DFT results

compound  symmetry  system  theory  result
CrFeSi$_{2}$  P2$_{1}$, no. 4  under uniaxial strain of -1.5% in the [100] direction  DFT (PBEsol)  longest Si–neighbour distance in the first coordination sphere 2.825 Å; average transverse strain 0.411 %
SnSi3CGe3  Cm  +1.5% biaxial strain in the (001) plane  DFT (PBEsol)  longest Si–neighbour distance in the first coordination sphere 2.401 Å; ε$_{⊥}$ (normal to the (001) plane) -1.000 %